{"formula": "CoPS (cobalt phosphosulfide)", "sg": "P2_1/c", "xc": "r²SCAN", "density [g/cm³]": 5.13, "energy above competing phases [meV/atom]": 176, "cohesive energy [eV/atom]": 4.12, "lab value": "CoPS (pyrite-type derivative, tetragonal): density 5.08 g/cm³ (298 K, X-ray density)"}
{"formula": "Cs2CuInCl6", "sg": "P-3m1", "xc": "r²SCAN+rVV10", "density [g/cm³]": 3.97, "energy above competing phases [meV/atom]": 28, "cohesive energy [eV/atom]": 3.32}
{"formula": "monoclinic sodium cobalt silicate", "xc": "r²SCAN", "density [g/cm³]": 3.26, "energy above competing phases [meV/atom]": 22, "cohesive energy [eV/atom]": 5.06}
{"formula": "EuMg2Sb2", "sg": "P-3m1", "xc": "GGA-PBE", "density [g/cm³]": 4.97, "energy above competing phases [meV/atom]": -121, "cohesive energy [eV/atom]": 2.81, "states at Fermi level [per eV per atom]": 0.16}
{"formula": "LiMo2O4", "sg": "P-1", "xc": "r²SCAN+rVV10", "density [g/cm³]": 5.91, "cohesive energy [eV/atom]": 5.68}
{"formula": "Ba4As2O", "sg": "I4mm", "xc": "r²SCAN+rVV10", "density [g/cm³]": 5.22, "energy above competing phases [meV/atom]": -30, "cohesive energy [eV/atom]": 4.36}
{"formula": "BC2N", "sg": "Amm2", "xc": "GGA-PBE", "density [g/cm³]": 1.79, "energy above competing phases [meV/atom]": 232, "cohesive energy [eV/atom]": 7.21}
{"formula": "BaLa2ThO6", "sg": "P-3m1", "xc": "r²SCAN", "density [g/cm³]": 7.31, "energy above competing phases [meV/atom]": 14, "cohesive energy [eV/atom]": 6.92}